First-principles data

crystal & symmetry & functional & volume [Å³ per atom] \\
\hline
SnGe₃S₂Te₂ & Pm & SevenNet-l3i5 (machine-learned potential) & 27.1 \\
SrCaTi₂O₆ & I4̄2m & rigid-ion Morse (force field) & 11.7 \\
CsKPb₂Br₆ & Amm2 & GGA-PBEsol & 38.3 \\
ScZnAlO4 & R3m & GGA-PBEsol & 11.3 \\